Simulation summary

Within r²SCAN, a (010) slab of LaAsTe (Pnma) (4.1 Å film) is found to have a conduction band minimum below the vacuum level of 4.65 eV. Within PBEsol, a (11-20) slab of wurtzite zinc(II) sulfide (P6₃mc) (7.7 Å film) is found to have a conduction band minimum below the vacuum level of 3.24 eV. Experimentally, ZnS (zincblende, F-43m) has an electron affinity of 3.9 eV.